[PBEsol] RbGeBr2I in P21/m, Te substituting for I, 1 in 6: calculated energy separation between the highest filled and lowest empty states = 0.000 eV